Calculated properties

[harmonic transition-state theory on rev-vdW-DF2] dissociation of adsorbed Al(CH3)F into adsorbed Al(CH3) and F on Rh(100) (remark: this method missed its lab check on barriers): log₁₀ of the forward rate constant kf (s⁻¹) at 200 °C = 1.6, log₁₀ of the forward rate constant kf (s⁻¹) at 300 °C = 3.7, log₁₀ of the forward rate constant kf (s⁻¹) at 400 °C = 5.1, log10 of the backward rate constant in site⁻¹ s⁻¹ at 300 °C and unit coverages = 10.6
[harmonic transition-state theory on r²SCAN+rVV10//rev-vdW-DF2] elementary step cyclo[CH(SiI3)CHCHCHCH]* → (Cp)* + SiI3* on Ni/Si-terminated (010) NiSi in the b < a < c axis convention (remark: the same calculation in rev-vdW-DF2 missed its lab check on barriers): log₁₀ of the forward rate constant kf (s⁻¹) at 200 °C = 0.8, log₁₀ of the forward rate constant kf (s⁻¹) at 300 °C = 3.1, log₁₀ of the forward rate constant kf (s⁻¹) at 400 °C = 4.7, reactive sticking coefficient at 300 °C (log10) = 0.0
[harmonic transition-state theory on RPBE//rev-vdW-DF2] Si2H6* → SiH3SiH2* + H* on NbSi2(10-12), Si-terminated, 3.9 N(CH3)2 nm⁻² precoverage, slab area 1.53 × 10⁻¹⁴ cm² per cell (remark: the layer rearranges into a higher form than its reference, and a lower one may exist; an adsorbed state may be short-lived; the reactant is unbound in this method, so this means little): log₁₀ of the forward rate constant kf (s⁻¹) at 200 °C = 12.9, log₁₀ of the forward rate constant kf (s⁻¹) at 300 °C = 13.0, log₁₀ of the forward rate constant kf (s⁻¹) at 400 °C = 13.0
[harmonic transition-state theory on optB88-vdW//rev-vdW-DF2] C2H6* → C2H5* + H* on Al/Ru-terminated RuAl(110) (remark: the same calculation in rev-vdW-DF2 missed its lab check on barriers): log₁₀ of the forward rate constant kf (s⁻¹) at 200 °C = 6.2, log₁₀ of the forward rate constant kf (s⁻¹) at 300 °C = 7.4, log₁₀ of the forward rate constant kf (s⁻¹) at 400 °C = 8.2, log10 of the backward rate constant in site⁻¹ s⁻¹ at 300 °C and unit coverages = 7.7, reactive sticking coefficient at 300 °C (log10) = -4.0
[harmonic transition-state theory on rev-vdW-DF2] reaction Mo(CH2CHCH2)Cp(CO)2* + O* → Mo(CH2CHCH2)Cp(CO)* + CO2* on Mo(321) (remark: this method missed its lab check on barriers; an adsorbate's ring lies on the surface, and has nearly left its metal; the barrier may be too low, as DFT didn't follow the whole path): log10(kf/s⁻¹) at 200 °C, per site at unit coverages = -11.7, log10(kf/s⁻¹) at 300 °C, per site at unit coverages = -7.3, log10(kf/s⁻¹) at 400 °C, per site at unit coverages = -4.3, log10 of the backward rate constant in site⁻¹ s⁻¹ at 300 °C and unit coverages = -3.5
[harmonic transition-state theory on RPBE//rev-vdW-DF2] Si3H8* → SiH3SiH2SiH2* + H* on TaSi2(10-12), Si-terminated, 7.9 CH3O nm⁻² precoverage, slab area 1.53 × 10⁻¹⁴ cm² per cell (remark: the surface itself rearranges; the layer rearranges into a lower form than its reference; an adsorbed state may be short-lived; it may split as it lands; the layer has a lower arrangement that the search missed; counts from the reactant's rearranged layer; the top may be too high, as its layer is in a higher form than the reactant's; the search may have missed a lower arrangement of the layer; may include a further rebuilding of the surface; getting through the layer probably has a higher barrier; the reactant is unbound in this method, so this means little): log₁₀ of the forward rate constant kf (s⁻¹) at 200 °C = -13.3, log₁₀ of the forward rate constant kf (s⁻¹) at 300 °C = -9.2, log₁₀ of the forward rate constant kf (s⁻¹) at 400 °C = -6.2
[harmonic transition-state theory on rev-vdW-DF2] reaction Ir(C2H4)2(acac)* + O* → Ir(C2H4)2* + CH3C(O)2CHC(CH3)O* on Ir(211) precovered with 7.7 O per nm², 1.82 nm² cell, acac: acetylacetonate (remark: this method missed its lab check on clean surfaces' barriers; the barrier may be too high, as the path starts above the reactants' lowest state; the path may rise further; only an estimate, as no saddle converged; may be too fast, as any rise to the separated fragments isn't counted): log10(kf/s⁻¹) at 200 °C, per site at unit coverages = -15.9, log10(kf/s⁻¹) at 300 °C, per site at unit coverages = -11.1, log10(kf/s⁻¹) at 400 °C, per site at unit coverages = -7.8
[harmonic transition-state theory on rev-vdW-DF2] adsorbed CH3CH(CH3)NC(CH2)NCH(CH3)CH3 → adsorbed CH3CH(CH3)NC(CH2)NC(CH3)CH3 + adsorbed H on η2-CuAl(001) with Al/Cu termination, lattice axes labelled so that b < c < a (remark: this method missed its lab check on barriers): log₁₀ of the forward rate constant kf (s⁻¹) at 200 °C = 1.9, log₁₀ of the forward rate constant kf (s⁻¹) at 300 °C = 4.0, log₁₀ of the forward rate constant kf (s⁻¹) at 400 °C = 5.4, log10 of the backward rate constant in site⁻¹ s⁻¹ at 300 °C and unit coverages = 7.8
[harmonic transition-state theory on r²SCAN+rVV10//rev-vdW-DF2] reaction MoH2Cp2* → MoH2(Cp)* + (Cp)* on Si-terminated tetragonal MoSi2(112) precovered with 19.4 Mo per nm², slab area 1.65 × 10⁻¹⁴ cm² per cell (remark: the same calculation in rev-vdW-DF2 missed its lab check on clean surfaces' barriers; an adsorbate's ring lies on the surface, and has nearly left its metal; an adsorbed state may be short-lived; the surface itself rearranges; may be too fast, as any rise to the separated fragments isn't counted; DFT didn't follow the whole path): log₁₀ of the forward rate constant kf (s⁻¹) at 200 °C = 6.6, log₁₀ of the forward rate constant kf (s⁻¹) at 300 °C = 7.5, log₁₀ of the forward rate constant kf (s⁻¹) at 400 °C = 8.2
[harmonic transition-state theory on rev-vdW-DF2] SiF4* → SiF3* + F* on Si-terminated tetragonal WSi2(112) with 14.5 preadsorbed Si atoms/nm², slab area 1.24 × 10⁻¹⁴ cm² per cell (remark: this method missed its lab check on clean surfaces' barriers; an adsorbed state may be short-lived; the barrier may be far too high, as the path may not begin at the reactant's lowest pose; the search may have missed a lower arrangement of the layer; DFT didn't follow the whole path): log₁₀ of the forward rate constant kf (s⁻¹) at 200 °C = 4.2, log₁₀ of the forward rate constant kf (s⁻¹) at 300 °C = 5.5, log₁₀ of the forward rate constant kf (s⁻¹) at 400 °C = 6.4
[harmonic transition-state theory on rev-vdW-DF2] reaction Ru(EtCp)(dmpd)* → Ru(EtCp)* + dmpd* on Ru(10-15) precovered with 5.9 NH per nm², 1.69 nm² cell, dmpd: 2,4-dimethylpentadienyl (remark: this method missed its lab check on clean surfaces' barriers; the layer rearranges into a higher form than its reference, and a lower one may exist; the search may have missed a lower arrangement of the layer; may be too fast, as any rise to the separated fragments isn't counted): log₁₀ of the forward rate constant kf (s⁻¹) at 200 °C = 4.7, log₁₀ of the forward rate constant kf (s⁻¹) at 300 °C = 6.1, log₁₀ of the forward rate constant kf (s⁻¹) at 400 °C = 7.2, log10 of the reactive sticking coefficient at 300 °C, neglecting site blocking by the layer = 0.0
[harmonic transition-state theory on RPBE//rev-vdW-DF2] reaction Co(tmeda)Cl2* + Si* → Co(tmeda)Cl* + SiCl* on Co(0001), tmeda: tetramethylethylenediamine (remark: a bond is so stretched that an adsorbate may be little more than its pieces; close to its periodic image, so may depend on the cell's size; only an estimate, as no saddle converged; further bonds break past the saddle): log10(kf/s⁻¹) at 200 °C, per site at unit coverages = 8.3, log10(kf/s⁻¹) at 300 °C, per site at unit coverages = 9.2, log10(kf/s⁻¹) at 400 °C, per site at unit coverages = 9.8
[harmonic transition-state theory on optB88-vdW//rev-vdW-DF2] elementary step Pt(CH3)2(CO)2* + * → Pt(CH3)2(CO)* + CO* on Pt(111) (remark: the same calculation in rev-vdW-DF2 missed its lab check on barriers): log₁₀ of the forward rate constant kf (s⁻¹) at 200 °C = 12.0, log₁₀ of the forward rate constant kf (s⁻¹) at 300 °C = 12.2, log₁₀ of the forward rate constant kf (s⁻¹) at 400 °C = 12.4, log10 of the backward rate constant in site⁻¹ s⁻¹ at 300 °C and unit coverages = 9.7, reactive sticking coefficient at 300 °C (log10) = 0.0
[harmonic transition-state theory on rev-vdW-DF2] the reaction SiF4* → SiF3* + F* on Si-terminated IrSi(011) (axes b < a < c) precovered with 15.3 Si per nm², 1.57 nm² cell (remark: this method missed its lab check on clean surfaces' barriers; the surface itself rearranges; the layer is metastable; DFT didn't follow the whole path): log₁₀ of the forward rate constant kf (s⁻¹) at 200 °C = 4.7, log₁₀ of the forward rate constant kf (s⁻¹) at 300 °C = 5.9, log₁₀ of the forward rate constant kf (s⁻¹) at 400 °C = 6.7, log10 of the backward rate constant in site⁻¹ s⁻¹ at 300 °C and unit coverages = -4.9, reactive sticking coefficient at 300 °C (log10) = -7.1
[harmonic transition-state theory on optB88-vdW//rev-vdW-DF2] reaction SiH3N(CH3)2* → N(CH3)2* + SiH3* on Si-terminated PtSi(011) (axes b < a < c) precovered with 3.8 CH3 per nm², slab area 1.58 × 10⁻¹⁴ cm² per cell (remark: the same calculation in rev-vdW-DF2 missed its lab check on clean surfaces' barriers; may be too fast, as any rise to the separated fragments isn't counted): log₁₀ of the forward rate constant kf (s⁻¹) at 200 °C = 8.2, log₁₀ of the forward rate constant kf (s⁻¹) at 300 °C = 8.9, log₁₀ of the forward rate constant kf (s⁻¹) at 400 °C = 9.4
[harmonic transition-state theory on r²SCAN+rVV10//rev-vdW-DF2] SiH2I2* → SiHI2* + H* on Mo3Si(110), Si-terminated, 3.0 CO nm⁻² precoverage, slab area 1.35 × 10⁻¹⁴ cm² per cell (remark: the same calculation in rev-vdW-DF2 missed its lab check on clean surfaces' barriers; it may split as it lands): log₁₀ of the forward rate constant kf (s⁻¹) at 200 °C = 11.9, log₁₀ of the forward rate constant kf (s⁻¹) at 300 °C = 12.2, log₁₀ of the forward rate constant kf (s⁻¹) at 400 °C = 12.4
[harmonic transition-state theory on rev-vdW-DF2] the reaction Al(CH3)2BrCl* → Al(CH3)2Cl* + Br* on Al-terminated D023-ZrAl3(110) (remark: this method missed its lab check on barriers; DFT didn't follow the whole path): log₁₀ of the forward rate constant kf (s⁻¹) at 200 °C = 8.1, log₁₀ of the forward rate constant kf (s⁻¹) at 300 °C = 8.9, log₁₀ of the forward rate constant kf (s⁻¹) at 400 °C = 9.5, log10 of the backward rate constant in site⁻¹ s⁻¹ at 300 °C and unit coverages = 5.1
[harmonic transition-state theory on RPBE//rev-vdW-DF2] reaction Ti(N(CH3)2)2Cl2* → Ti(CH3NCH2)(N(CH3)2)Cl2* + H* on Si/Ti-terminated Ti5Si3(0001) (remark: the program warned about an electronic state; the barrier may be far too high, as the path may not begin at the reactant's lowest pose; it probably has a faster way to split): log₁₀ of the forward rate constant kf (s⁻¹) at 200 °C = 6.9, log₁₀ of the forward rate constant kf (s⁻¹) at 300 °C = 8.0, log₁₀ of the forward rate constant kf (s⁻¹) at 400 °C = 8.7, log10 of the backward rate constant in site⁻¹ s⁻¹ at 300 °C and unit coverages = -0.8, reactive sticking coefficient at 300 °C (log10) = -3.3
[harmonic transition-state theory on optB88-vdW//rev-vdW-DF2] Ta(NH3)I5* → Ta(NH2)(HI)I4* on the N-terminated ε-TaN(10-11) surface (remark: the same calculation in rev-vdW-DF2 missed its lab check on barriers; the path may rise further; only an estimate, as no saddle converged; further bonds break past the saddle): log₁₀ of the forward rate constant kf (s⁻¹) at 200 °C = 1.3, log₁₀ of the forward rate constant kf (s⁻¹) at 300 °C = 3.6, log₁₀ of the forward rate constant kf (s⁻¹) at 400 °C = 5.3
[harmonic transition-state theory on optB88-vdW//rev-vdW-DF2] the reaction Ni(CH2CHCH2)2* → Ni(CH2CHCH2)(CH2CCH2)* + H* on Ni-terminated δ-Ni2Si(100) (axes b < a < c) precovered with 5.7 Cl per nm², 1.05 nm² cell (remark: the same calculation in rev-vdW-DF2 missed its lab check on clean surfaces' barriers; the layer rearranges into a higher form than its reference, and a lower one may exist; DFT didn't follow the whole path; may be too fast, as any rise to the separated fragments isn't counted): log₁₀ of the forward rate constant kf (s⁻¹) at 200 °C = 2.4, log₁₀ of the forward rate constant kf (s⁻¹) at 300 °C = 4.3, log₁₀ of the forward rate constant kf (s⁻¹) at 400 °C = 5.6, log10 of the reactive sticking coefficient at 300 °C, neglecting site blocking by the layer = -0.4
[harmonic transition-state theory on optB88-vdW//rev-vdW-DF2] SiCHCH2* → CH2CH* + Si* on Al/Cu-terminated θ-CuAl2(101) (remark: the same calculation in rev-vdW-DF2 missed its lab check on barriers): log₁₀ of the forward rate constant kf (s⁻¹) at 200 °C = 4.8, log₁₀ of the forward rate constant kf (s⁻¹) at 300 °C = 6.3, log₁₀ of the forward rate constant kf (s⁻¹) at 400 °C = 7.3, log10 of the backward rate constant in site⁻¹ s⁻¹ at 300 °C and unit coverages = 4.5
[harmonic transition-state theory on optB88-vdW//rev-vdW-DF2] reaction TiBr* + H* → Ti* + HBr* on Si/Ti-terminated C54-TiSi2(131) (axes a < b < c) (remark: the same calculation in rev-vdW-DF2 missed its lab check on barriers; no saddle, and the path may rise further): log10(kf/s⁻¹) at 200 °C, per site at unit coverages = -11.0, log10(kf/s⁻¹) at 300 °C, per site at unit coverages = -6.5, log10(kf/s⁻¹) at 400 °C, per site at unit coverages = -3.4
[harmonic transition-state theory on rev-vdW-DF2] reaction AlH3(N(CH3)3)* → AlH2(N(CH3)3)* + H* on Al/Ni-terminated NiAl(110) precovered with 2.1 PF3 per nm², slab area 0.94 × 10⁻¹⁴ cm² per cell (remark: this method missed its lab check on clean surfaces' barriers; may be too fast, as any rise to the separated fragments isn't counted): log₁₀ of the forward rate constant kf (s⁻¹) at 200 °C = 12.0, log₁₀ of the forward rate constant kf (s⁻¹) at 300 °C = 12.1, log₁₀ of the forward rate constant kf (s⁻¹) at 400 °C = 12.2, log10 of the reactive sticking coefficient at 300 °C, neglecting site blocking by the layer = 0.0
[harmonic transition-state theory on RPBE//rev-vdW-DF2] loss of SiH3 from adsorbed SiH3CH3, giving CH3* and SiH3*, on Si-terminated CoSi2(111) already carrying 3.6 CO per nm², slab area 1.12 × 10⁻¹⁴ cm² per cell (remark: the reactant is unbound in this method, so this means little): log₁₀ of the forward rate constant kf (s⁻¹) at 200 °C = -11.0, log₁₀ of the forward rate constant kf (s⁻¹) at 300 °C = -7.1, log₁₀ of the forward rate constant kf (s⁻¹) at 400 °C = -4.4